First-principles data

[PBEsol on HSE06 geometries] monoclinic HfO₂ [P2₁/c, monoclinic], In_{Hf}-v_{O} pair, charge +2, spin 1/2, on the O site with 3 Hf at a mean 2.08 Å, about C1 symmetry, nucleus: Hf with 7 O at 2.04 to 2.26 Å, 4.56 Å from the atom with the most spin (remark: the isotropic part lacks core polarization): isotropic component of the ¹⁷⁷Hf hyperfine tensor = 0.78 MHz, ¹⁷⁷Hf dipolar HFC A_dip (A∥ = A_iso + 2A_dip) = 1.54 MHz